{"compound": "Mg₃Pt (112̄1)", "space_group": "P6₃cm, no. 185", "method": "r2SCAN", "E_surf [J/m2]": 1.04}